DFT results

1. YIn6 in P4/nbm, (100) surface, 9.8 Å film: HISS density of states within about 0.2 eV of the Fermi energy 0.391 states/eV per atom
2. orthorhombic GdO4Sr2 in No. 55, (100) face, thickness t = 12.2 Å: HISS total magnetic moment per atom 0.86 μB per atom